Simulation summary

Task: estimate the harmonic transition-state theory on optB88-vdW//rev-vdW-DF2 result for H2* dissociation to 2 H* on Ir(211) + 2.2 MeCp/nm² (1.82 nm² cell) (remark: the same calculation in rev-vdW-DF2 missed its lab check on clean surfaces' barriers; it may split as it lands; the barrier may be too high, as the path starts above the reactants' lowest state; the saddle is mainly another motion than the bond's breaking).
Answer: log10(kf/s⁻¹) at 200 °C 7.5, log10(kf/s⁻¹) at 300 °C 8.2 and log10(kf/s⁻¹) at 400 °C 8.7

Q: What does harmonic transition-state theory on rev-vdW-DF2 give for the reaction Ru(dmpd)2* → Ru(CH3C(CH2)CHC(CH2)CH2)(dmpd)* + H* on Ru(10-15) precovered with 5.9 CO per nm² (1.69 nm² cell, dmpd: 2,4-dimethylpentadienyl) (remark: this method missed its lab check on clean surfaces' barriers; may be too fast, as any rise to the separated fragments isn't counted)?
A: The log10(kf/s⁻¹) at 200 °C is 10.4, the log10(kf/s⁻¹) at 300 °C is 10.9 and the log10(kf/s⁻¹) at 400 °C is 11.2.

Q: What does harmonic transition-state theory on optB88-vdW//rev-vdW-DF2 give for the reaction N(CH3)3* → CH3N(CH2)CH3* + H* on Al/Cu-terminated θ-CuAl2(101) (remark: the same calculation in rev-vdW-DF2 missed its lab check on barriers)?
A: The log10(kf/s⁻¹) at 200 °C is -3.4, the log10(kf/s⁻¹) at 300 °C is -0.6, the log10(kf/s⁻¹) at 400 °C is 1.4, the log₁₀(k_−1/s⁻¹), reverse step, per site with θ = 1 for each reacting adsorbate, T = 300 °C is 2.2 and the reactive sticking coefficient at 300 °C (log10) is -8.2.

Task: estimate the harmonic transition-state theory on optB88-vdW//rev-vdW-DF2 result for the reaction MoH2(EtCp)2* → MoH2(EtCp)* + (EtCp)* on Mo(110) precovered with 9.1 CO per nm² (1.75 nm² cell) (remark: the same calculation in rev-vdW-DF2 missed its lab check on clean surfaces' barriers; an adsorbate's ring lies on the surface, and has nearly left its metal; an adsorbed state may be short-lived; the barrier may be far too high, as the path may not begin at the reactant's lowest pose; the barrier may be far too high, as the top wasn't joined to the reactant; no saddle, as the path falls straight to the products; may be too fast, as any rise to the separated fragments isn't counted).
Answer: log10(kf/s⁻¹) at 200 °C 2.6, log10(kf/s⁻¹) at 300 °C 4.3 and log10(kf/s⁻¹) at 400 °C 5.5

Task: estimate the harmonic transition-state theory on rev-vdW-DF2 result for the reaction of adsorbed Co(CH2CHCH2) with adsorbed H to give adsorbed Co and adsorbed CH3CHCH2 on the Co/Si-terminated (110) surface of CoSi2 (remark: this method missed its lab check on barriers; the saddle is only one stage's, and another may be higher; DFT didn't follow the whole path).
Answer: lg(kf/s⁻¹) at 200 °C, site-normalised, unit coverages 7.2, lg(kf/s⁻¹) at 300 °C, site-normalised, unit coverages 8.3, lg(kf/s⁻¹) at 400 °C, site-normalised, unit coverages 9.0 and log₁₀(k_−1/s⁻¹), reverse step, per site with θ = 1 for each reacting adsorbate, T = 300 °C 1.8

Task: estimate the harmonic transition-state theory on RPBE//rev-vdW-DF2 result for the reaction ScI3* + Al* → ScI2* + AlI* on Al/Sc-terminated Al3Sc(111) precovered with 16.4 Al per nm² (1.16 nm² cell) (remark: the surface itself rearranges; the layer rearranges into a lower form than its reference; an adsorbed state may be short-lived; a lower minimum lies just before the saddle; may be too fast, as any rise to the separated fragments isn't counted).
Answer: lg(kf/s⁻¹) at 200 °C, site-normalised, unit coverages 5.6, lg(kf/s⁻¹) at 300 °C, site-normalised, unit coverages 6.8 and lg(kf/s⁻¹) at 400 °C, site-normalised, unit coverages 7.6

Q: What does harmonic transition-state theory on optB88-vdW//rev-vdW-DF2 give for the Rh(100)-mediated conversion of the SiOC(CH3)(CHC(CH3)(O)) adsorbate to acetylacetonate and Si adspecies (acac: acetylacetonate) (remark: the same calculation in rev-vdW-DF2 missed its lab check on barriers; the barrier may be too low, as DFT didn't follow the whole path)?
A: The log10(kf/s⁻¹) at 200 °C is 7.3, the log10(kf/s⁻¹) at 300 °C is 8.3, the log10(kf/s⁻¹) at 400 °C is 9.0 and the log₁₀(k_−1/s⁻¹), reverse step, per site with θ = 1 for each reacting adsorbate, T = 300 °C is 7.0.

Task: estimate the harmonic transition-state theory on optB88-vdW//rev-vdW-DF2 result for the reaction CH2CN* → CHCN* + H* on Al-terminated NiAl(100) (remark: the same calculation in rev-vdW-DF2 missed its lab check on barriers).
Answer: log10(kf/s⁻¹) at 200 °C -2.2, log10(kf/s⁻¹) at 300 °C 0.7, log10(kf/s⁻¹) at 400 °C 2.7 and log₁₀(k_−1/s⁻¹), reverse step, per site with θ = 1 for each reacting adsorbate, T = 300 °C 0.9

Task: estimate the harmonic transition-state theory on optB88-vdW//rev-vdW-DF2 result for the reaction cyclo[CH2CHCHCHCHCH]* → C6H6* + H* on Si/Ti-terminated Ti5Si3(0001) (remark: the same calculation in rev-vdW-DF2 missed its lab check on barriers; the program warned about an electronic state).
Answer: log10(kf/s⁻¹) at 200 °C 8.3, log10(kf/s⁻¹) at 300 °C 9.3, log10(kf/s⁻¹) at 400 °C 9.9 and log₁₀(k_−1/s⁻¹), reverse step, per site with θ = 1 for each reacting adsorbate, T = 300 °C -3.5

Q: What does harmonic transition-state theory on r2SCAN+rVV10//rev-vdW-DF2 give for SiF2CH3* decomposition to CH3* and SiF2* over the Si-terminated (210) facet of HfSi (lattice parameters ordered b < c < a) (remark: the same calculation in rev-vdW-DF2 missed its lab check on barriers)?
A: The log10(kf/s⁻¹) at 200 °C is 1.7, the log10(kf/s⁻¹) at 300 °C is 3.6, the log10(kf/s⁻¹) at 400 °C is 5.0 and the log₁₀(k_−1/s⁻¹), reverse step, per site with θ = 1 for each reacting adsorbate, T = 300 °C is 10.9.

Task: estimate the harmonic transition-state theory on r2SCAN+rVV10//rev-vdW-DF2 result for the reaction Si2H6* + F* → SiH3SiH2* + HF* on Si-terminated IrSi(011) (axes b < a < c) precovered with 5.1 F per nm² (1.57 nm² cell) (remark: the same calculation in rev-vdW-DF2 missed its lab check on clean surfaces' barriers; an adsorbed state may be short-lived; it may split as it lands; the surface itself rearranges; the layer rearranges into a higher form than its reference, and a lower one may exist; the barrier may be too high, as the path starts above the reactants' lowest state; the saddle has no imaginary mode on a rigid slab; DFT didn't follow the whole path).
Answer: lg(kf/s⁻¹) at 200 °C, site-normalised, unit coverages 5.7, lg(kf/s⁻¹) at 300 °C, site-normalised, unit coverages 6.9 and lg(kf/s⁻¹) at 400 °C, site-normalised, unit coverages 7.8

Q: What does harmonic transition-state theory on optB88-vdW//rev-vdW-DF2 give for F loss from MoF6* to give MoF5* and F* on the Si-terminated (112) facet of tetragonal-phase MoSi2 already carrying 4.8 I adatoms per nm² (1.24 nm² cell) (remark: the same calculation in rev-vdW-DF2 missed its lab check on clean surfaces' barriers; the surface itself rearranges; the layer rearranges into a higher form than its reference, and a lower one may exist; a ligand has nearly left the adsorbed molecule; may be too fast, as any rise to the separated fragments isn't counted)?
A: The log10(kf/s⁻¹) at 200 °C is 9.9, the log10(kf/s⁻¹) at 300 °C is 10.4 and the log10(kf/s⁻¹) at 400 °C is 10.7.

Task: estimate the harmonic transition-state theory on r2SCAN+rVV10//rev-vdW-DF2 result for CH3CH2CH2CH2* → CH3CH2CH2CH* + H* on the Si/Ti-terminated C54-TiSi2(131) surface (lattice parameters a < b < c) (remark: the same calculation in rev-vdW-DF2 missed its lab check on barriers).
Answer: log10(kf/s⁻¹) at 200 °C 5.5, log10(kf/s⁻¹) at 300 °C 6.9, log10(kf/s⁻¹) at 400 °C 7.8 and log₁₀(k_−1/s⁻¹), reverse step, per site with θ = 1 for each reacting adsorbate, T = 300 °C 5.5

Task: estimate the harmonic transition-state theory on rev-vdW-DF2 result for N(CH3)2 transfer from adsorbed Al(N(CH3)2)3 to the Al/Ru-terminated RuAl(110) surface to leave adsorbed Al(N(CH3)2)2 (remark: this method missed its lab check on barriers).
Answer: log10(kf/s⁻¹) at 200 °C 7.0, log10(kf/s⁻¹) at 300 °C 8.1, log10(kf/s⁻¹) at 400 °C 9.0, log₁₀(k_−1/s⁻¹), reverse step, per site with θ = 1 for each reacting adsorbate, T = 300 °C 9.7 and reactive sticking coefficient at 300 °C (log10) 0.0

Q: What does harmonic transition-state theory on rev-vdW-DF2 give for the reaction CCHCHCHC* → CHCHCHC* + C* on Ru/Si-terminated CsCl-type RuSi(110) precovered with 14.4 Si per nm² (0.97 nm² cell) (remark: this method missed its lab check on clean surfaces' barriers; the surface itself rearranges; the barrier may be too high, as the path starts above the reactants' lowest state; the layer rearranges into a higher form than its reference, and a lower one may exist)?
A: The log10(kf/s⁻¹) at 200 °C is -4.7, the log10(kf/s⁻¹) at 300 °C is -1.6, the log10(kf/s⁻¹) at 400 °C is 0.6 and the log₁₀(k_−1/s⁻¹), reverse step, per site with θ = 1 for each reacting adsorbate, T = 300 °C is 4.3.

Q: What does harmonic transition-state theory on r2SCAN+rVV10//rev-vdW-DF2 give for the elementary step *Hf(N(CH3)2) + *H → *Hf + *HN(CH3)2 on the Hf/N termination of HfN(100) (remark: the same calculation in rev-vdW-DF2 missed its lab check on barriers; the saddle is only one stage's, and another may be higher; DFT didn't follow the whole path)?
A: The lg(kf/s⁻¹) at 200 °C, site-normalised, unit coverages is -11.5, the lg(kf/s⁻¹) at 300 °C, site-normalised, unit coverages is -7.2, the lg(kf/s⁻¹) at 400 °C, site-normalised, unit coverages is -4.2 and the log₁₀(k_−1/s⁻¹), reverse step, per site with θ = 1 for each reacting adsorbate, T = 300 °C is 8.3.

Q: What does harmonic transition-state theory on optB88-vdW//rev-vdW-DF2 give for adsorbed CH2CHCHCCH2 → adsorbed CH2CCHCCH2 + adsorbed H on η2-CuAl(001) with Al/Cu termination, lattice axes labelled so that b < c < a (remark: the same calculation in rev-vdW-DF2 missed its lab check on barriers)?
A: The log10(kf/s⁻¹) at 200 °C is -0.5, the log10(kf/s⁻¹) at 300 °C is 1.8, the log10(kf/s⁻¹) at 400 °C is 3.5, the log₁₀(k_−1/s⁻¹), reverse step, per site with θ = 1 for each reacting adsorbate, T = 300 °C is 5.5 and the reactive sticking coefficient at 300 °C (log10) is 0.0.

Task: estimate the harmonic transition-state theory on r2SCAN+rVV10//rev-vdW-DF2 result for the fragmentation of surface-bound Ni(CH2CHCH2)2 into Ni(CH2CHCH2) and CH2CHCH2 adsorbates on NiSi(010) (Ni and Si in the terminating layer, unit cell edges b < a < c) (remark: the same calculation in rev-vdW-DF2 missed its lab check on barriers).
Answer: log10(kf/s⁻¹) at 200 °C 8.0, log10(kf/s⁻¹) at 300 °C 9.1, log10(kf/s⁻¹) at 400 °C 9.9, log₁₀(k_−1/s⁻¹), reverse step, per site with θ = 1 for each reacting adsorbate, T = 300 °C -1.8 and reactive sticking coefficient at 300 °C (log10) 0.0

Q: What does harmonic transition-state theory on r2SCAN+rVV10//rev-vdW-DF2 give for CHCHCHCHC* dissociation to CHCHCH* + CHC* on Mo5Si3(110)-Si (remark: the same calculation in rev-vdW-DF2 missed its lab check on barriers)?
A: The log10(kf/s⁻¹) at 200 °C is -0.2, the log10(kf/s⁻¹) at 300 °C is 2.2, the log10(kf/s⁻¹) at 400 °C is 4.0 and the log₁₀(k_−1/s⁻¹), reverse step, per site with θ = 1 for each reacting adsorbate, T = 300 °C is 2.9.